Computed values

At the HSE06 level, ZrO$_{2}$:Y,Ga (P21/c monoclinic), Y on 6.25% and Ga on 6.25% of cation sites, compensating vacancies on 3.12% of O sites (no applied stress, one SQS realization with cell contents Zr$_{28}$Y$_{2}$Ga$_{2}$O$_{62}$) (remark: not checked against measurements) shows a shortest lattice parameter of the pseudocubic cell of 5.180 angstrom, an intermediate pseudocubic lattice parameter of 5.192 angstrom and a longest edge of the pseudocubic cell of 5.316 angstrom.

At the HSE06 level, Pr-doped monoclinic ZrO$_{2}$ (P21/c) with Pr on 6.25% of cation sites and charge-compensating vacancies on 1.56% of O sites (no applied stress, one SQS realization with cell contents Zr$_{30}$Pr$_{2}$O$_{63}$) (remark: not checked against measurements) shows a shortest lattice parameter of the pseudocubic cell of 5.176 angstrom, an intermediate pseudocubic lattice parameter of 5.234 angstrom and a longest edge of the pseudocubic cell of 5.345 angstrom.

According to PBEsol, ZrO$_{2}$ with the monoclinic P21/c structure and dual cation substitution by Sc (6.25%) and Ta (6.25%) (no applied stress, one SQS realization with cell contents Zr$_{28}$Sc$_{2}$Ta$_{2}$O$_{64}$) (remark: not checked against measurements) has a shortest lattice parameter of the pseudocubic cell of 5.113 angstrom, an intermediate pseudocubic lattice parameter of 5.195 angstrom and a longest edge of the pseudocubic cell of 5.282 angstrom.

According to r2SCAN+rVV10, tetragonal (P42/nmc) HfO2 with Y on 3.12% of the cation sites and Nb on 3.12% of the cation sites (stress-free, one quasi-random Hf30YNbO64 cell) (remark: not checked against measurements) has a shortest lattice parameter of the pseudocubic cell of 5.052 angstrom, an intermediate pseudocubic lattice parameter of 5.057 angstrom and a longest edge of the pseudocubic cell of 5.183 angstrom.

At the PBEsol level, orthorhombic antipolar Hf$_{0.5}$Zr$_{0.5}$O$_{2}$ (space group No. 61, Pbca) containing lutetium on 6.25% and tantalum on 6.25% of its cation sites (no applied stress, one SQS realization with cell contents Hf$_{14}$Zr$_{14}$Lu$_{2}$Ta$_{2}$O$_{64}$) (remark: not checked against measurements) shows a shortest lattice parameter of the pseudocubic cell of 5.008 angstrom, an intermediate pseudocubic lattice parameter of 5.063 angstrom and a longest edge of the pseudocubic cell of 5.232 angstrom.

According to HSE06, monoclinic (P21/c) ZrO$_{2}$ with V on 12.5% of cation sites and N on 6.25% of anion sites (no applied stress, one SQS realization with cell contents Zr$_{28}$V$_{4}$O$_{60}$N$_{4}$) (remark: not checked against measurements) has a shortest lattice parameter of the pseudocubic cell of 5.125 angstrom, an intermediate pseudocubic lattice parameter of 5.136 angstrom and a longest edge of the pseudocubic cell of 5.356 angstrom.

According to HSE06, HfO$_{2}$ in the tetragonal P42/nmc structure with Nd replacing 6.25% of the cations, charge-balanced by vacancies on 1.56% of the O sites (no applied stress, one SQS realization with cell contents Hf$_{30}$Nd$_{2}$O$_{63}$) (remark: not checked against measurements; the tetragonal cell is distorted, and is tetragonal only on average) has a shortest lattice parameter of the pseudocubic cell of 5.115 angstrom, an intermediate pseudocubic lattice parameter of 5.119 angstrom and a longest edge of the pseudocubic cell of 5.162 angstrom.

At the LDA level, HfO$_{2}$:Ce (Pca2₁, Ce on 6.25% of cation sites) (epitaxially strained to the (111) plane of the polar phase at -1% biaxial strain, in its own lowest-energy orientation, single Hf$_{30}$Ce$_{2}$O$_{64}$ SQS) (remark: not checked against measurements) shows a shortest lattice parameter of the pseudocubic cell of 4.992 angstrom, an intermediate pseudocubic lattice parameter of 5.016 angstrom and a longest edge of the pseudocubic cell of 5.173 angstrom.